DFT results

HO–Si–CH2–Si(O)(O)–F surface dimer under +1.5% strain; Quantum ESPRESSO (PBE, equivalent core); core-level shift (CLS) of O 1s 0.02 eV; Si 2p core-level shift of the right atom 3.83 eV
Si–O–Si dimer capped by H2N– on the left and –NH2 on the right under +2% applied strain; VASP (PBE, half hole); core-level shift (CLS) of O 1s -1.06 eV; Si 2p core-level shift of the right atom 1.53 eV
H3CO-Si-O-Si(CH2)-SH dimer structure; VASP (PBE, half hole); core-level shift (CLS) of O 1s -0.08 eV; Si 2p core-level shift of the right atom 1.40 eV
F–Si–O–Si–H dimers; VASP (PBE, half hole); core-level shift (CLS) of O 1s -0.94 eV; left-atom Si 2p BE shift 1.91 eV
H2N–Si(μ-O)Si(NH)–H dimer structure subjected to +1.5% strain; VASP (PBE, initial state); core-level shift (CLS) of O 1s -0.27 eV; core-level shift (CLS) of N 1s -0.30 eV; left-atom Si 2p BE shift 0.58 eV; Si 2p core-level shift of the right atom 0.39 eV
F-Si(CH2)-O-Si-H dimer structure at +2% strain; VASP (PBE, half hole); core-level shift (CLS) of O 1s -0.89 eV; left-atom Si 2p BE shift 1.81 eV; Si 2p core-level shift of the right atom 1.12 eV
H3CO–Si–NH–Si–OCH3 dimers at −1% strain; VASP (PBE, half hole); core-level shift (CLS) of O 1s -0.01 eV; Si 2p core-level shift of the right atom 1.36 eV
HS–Si(O)–O–Si–CH3 dimers at +1% strain; r2SCAN ΔSCF with a full core hole; core-level shift (CLS) of O 1s -0.67 eV; left-atom Si 2p BE shift 1.99 eV; Si 2p core-level shift of the right atom 1.07 eV
surface with HO–Si(O)–O–Si–OH dimers under +1% strain; VASP (PBE, half hole); core-level shift (CLS) of O 1s 0.47 eV; left-atom Si 2p BE shift 1.94 eV; Si 2p core-level shift of the right atom 1.60 eV
H3CO–Si(NH)(O)–S–Si–H dimers at +1.1% strain; Quantum ESPRESSO (PBE, equivalent core); core-level shift (CLS) of O 1s 0.75 eV; left-atom Si 2p BE shift 2.98 eV
H3CO–Si(O)–CH2–Si–H dimer under +1.5% strain; VASP (PBE, half hole); core-level shift (CLS) of O 1s 0.12 eV; left-atom Si 2p BE shift 1.40 eV
H3C–Si–CH2–Si(O)–H dimers at +1.5% strain; VASP (PBE, half hole); core-level shift (CLS) of O 1s -1.51 eV; left-atom Si 2p BE shift 0.51 eV; Si 2p core-level shift of the right atom 0.83 eV